First-principles data

Sc4As3Se (Cmmm) by r2SCAN → electron-phonon coupling constant λ 0.176, electrons' mean free path at 300 K 14.27 nm
Ta3NbS8 (tantalum niobium sulfide) (R-3m), on the lattice of Ta3NbSe8 by HSE06+D3(BJ) (remark: without LO-TO splitting) → highest zone-center phonon 388 cm-1